DFT results

crystal, case, functional, remark, result
"Si0.5Ge0.5(100) with each dimer bearing OH at its Si end and H at its Ge end, on alternating sides from dimer to dimer along the row", "band of the Mo-Cl stretch of Cl bonded to Mo (mixed with the skeletal bend at Mo bonded to Cl and three O; one mode per cell) at the reacting site after the step O-H* + MoO2Cl2 → O-MoO2Cl* + HCl, 1.2 nm² cell", DFT (PBEsol), "not checked against measurements; one random arrangement of the alloy; the product may have lower forms; rough, from few k-points", total in-plane IR intensity per cell (both components added) 0.2 km/mol
a-InGaZnO4 (6.9 OH/nm²), "band of the Ga-O stretch of O bonded to Ga and Si (mixed with the Si-O stretch of O bonded to Ga and Si; 2 modes per cell) at the reacting site after the step O-H* + O-SiH2(NHtBu)* → (O)2SiH2* + tBuNH2 (earlier: SiH2(NHtBu)2 binds at O-H and loses NHtBu as tBuNH2), 1.2 nm² cell", rev-vdW-DF2, "not checked against measurements; one small patch, and a learned potential made the glass; the product may have lower forms", IR intensity per cell from the dynamic dipole normal to the surface 15 km/mol
(101)-oriented alpha-cristobalite SiO2 with 4.9 Q3 Si-OH surface sites per nm², "band of the Hf-O stretch of OH bonded to Hf (mixed with the motion of the slab's own bonds; the highest in wavenumber of 3 such; one mode per cell) at the reacting site before the step Hf-O-H* + GaMe3 → Hf-O-GaMe2* + CH4 (earlier: HfCl4 binds at O-H and loses Cl as HCl, then H2O replaces the grafted group's Cl with OH, releasing HCl (three times)), 1.6 nm² cell", DFT (PBEsol), "not checked against measurements; less sure, as it couples to atoms that were held", IR intensity per cell from the dynamic dipole normal to the surface 63 km/mol
Mo(110) with no preadsorbed species, "band of the symmetric C-H stretch of CH3 bonded to Al (one mode per cell) at the reacting site after the step AlHMe2 → AlMe2* + H*, 1.1 nm² cell", r2SCAN+rVV10, not checked against measurements; the product may have lower forms, IR intensity per cell from the dynamic dipole normal to the surface 6.4 km/mol
hydroxyl-terminated monoclinic HfO2(-111) with 2.3 terminal and 2.3 bridged OH per nm², "band of the Hf-F stretch of F bonded to Hf and Mo (the higher in wavenumber of 2 such; 2 modes per cell) at the reacting site before the step O-MoF5* + H2O → O-MoF4(OH)* + HF (earlier: MoF6 binds at O-H and loses F as HF), 1.3 nm² cell", DFT (PBEsol), "not checked against measurements; other bonds also changed, which the equation doesn't show; less sure, as it couples to atoms that were held", IR intensity per cell from the dynamic dipole normal to the surface 45 km/mol
pristine β-Ga2O3(010), "band of the antisymmetric N-C stretch of CH3 bonded to N (mixed with the skeletal bend at Ga bonded to N and three O; one mode per cell) at the reacting site after the step SiMe3(NMe2) → SiMe3* + NMe2*, 1.4 nm² cell", DFT (PBEsol), "not checked against measurements; the product may have lower forms; rough, from few k-points", total in-plane IR intensity per cell (both components added) 25 km/mol
"Si(100)-(2×1), with one H on each dimer atom", "band of the Si-H stretch of SiH bonded to three Si (the higher in wavenumber of 2 such; one mode per cell) at the reacting site after the step Si-H* + Hf(NEt2)4 → Si-Hf(NEt2)3* + HNEt2, 1.2 nm² cell", DFT (PBEsol), "not checked against measurements; the product may have lower forms; rough, from few k-points", total in-plane IR intensity per cell (both components added) 13 km/mol
hydroxylated (111) facet of bixbyite-structured Y2O3 with 3.1 bridged OH groups/nm², "band of the rock of CH3 bonded to Si (the 3rd highest in wavenumber of 3 such; one mode per cell) at the reacting site after the step O-H* + SiMe3(NMe2) → O-SiMe3* + HNMe2, 1.9 nm² cell", DFT (PBEsol), "not checked against measurements; the product may have lower forms; rough, from few k-points", total in-plane IR intensity per cell (both components added) 0.5 km/mol
"β-Si3N4(0001) (NH2: 6.0 nm⁻², NH: 6.0 nm⁻²)", "band of the C-C stretch of CH2 bonded to C and Ru (mixed with the C-C stretch of CH3 bonded to C; the lower in wavenumber of 2 such; one mode per cell) at the reacting site after the step Ru(dmbd)(CO)3 → Ru(dmbd)(CO)2* + CO (dmbd = 2,3-dimethylbutadiene), 1.5 nm² cell", r2SCAN+rVV10, not checked against measurements; the product may have lower forms, IR intensity per cell from the dynamic dipole normal to the surface 0.2 km/mol
"hydroxylated hexagonal La2O3(0001), with 10.0 OH per nm²", "band of the La-O stretch of O bonded to Hf and three La (the higher in wavenumber of 2 such; one mode per cell) at the reacting site after the step O-H* + O-HfCl3* → (O)2HfCl2* + HCl (earlier: HfCl4 binds at O-H and loses Cl as HCl), 1.2 nm² cell", DFT (PBEsol), "not checked against measurements; one of several forms of this termination; the product may have lower forms; less sure, as it couples to atoms that were held", IR intensity per cell from the dynamic dipole normal to the surface 17 km/mol
Ir(111) with no preadsorbed species, "band of the umbrella of CH3 bonded to C (one mode per cell) at the reacting site before the step Et* + H* → C2H6 (earlier: C2H6 dissociates at a bond to H), 1.0 nm² cell", DFT (PBEsol), not checked against measurements, IR intensity per cell from the dynamic dipole normal to the surface 0.9 km/mol
hydroxylated α-Al2O3(0001) (15.3 bridging OH/nm²), "band of the Al-O stretch of OH bonded to two Al (one mode per cell) at the reacting site after the step O-H* + SiMe2(NMe2)2 → O-SiMe2(NMe2)* + HNMe2, 1.4 nm² cell", rev-vdW-DF2, "not checked against measurements; the product may have lower forms; less sure, as it couples to atoms that were held", IR intensity per cell from the dynamic dipole normal to the surface 24 km/mol
Ru(0001) with no preadsorbed species, "band of the symmetric C-H stretch of CH3 bonded to Ga (2 modes per cell) at the reacting site after the step GaMe3 → GaMe2* + Me*, 1.0 nm² cell", r2SCAN+rVV10, not checked against measurements; the product may have lower forms, IR intensity per cell from the dynamic dipole normal to the surface 12 km/mol
"Ge (001) (2×1 phase, H-capped elsewhere)", "band of the symmetric B-H stretch of BH2 bonded to two Ge (one mode per cell) at the reacting site after the step B2H6(g) → BH3* + BH3(g) (at the two atoms of one dimer (bare Ge and bare Ge)), 2.6 nm² cell", DFT (PBEsol), not checked against measurements; the product may have lower forms, IR intensity per cell from the dynamic dipole normal to the surface 18 km/mol
Al(111) with no preadsorbed species, "band of the C-O stretch of CO bonded to Mo (the lower in wavenumber of 2 such; 4 modes per cell) at the reacting site after the step Mo(CO)6 → Mo(CO)5* + CO*, 1.1 nm² cell", rev-vdW-DF2, not checked against measurements; the product may have lower forms, IR intensity per cell from the dynamic dipole normal to the surface 42 km/mol
"hydroxylated MgO(111), with 13.1 bridging OH per nm²", "band of the O-H stretch of hydrogen-bonded OH bonded to three Mg (the lower in wavenumber of 2 such; one mode per cell) at the reacting site after the step O-H* + Hf(NMe2)4 → O-Hf(NMe2)3* + HNMe2, 0.9 nm² cell", DFT (PBEsol), not checked against measurements; the product may have lower forms, IR intensity per cell from the dynamic dipole normal to the surface 200 km/mol
uncovered InP(110), "band of the antisymmetric Si-C stretch of CH3 bonded to Si (mixed with the rock of CH3 bonded to Si; one mode per cell) at the reacting site after the step SiMe3(NMe2) → SiMe3* + NMe2*, 1.5 nm² cell", DFT (PBEsol), "not checked against measurements; the product may have lower forms; rough, from few k-points", total in-plane IR intensity per cell (both components added) 15 km/mol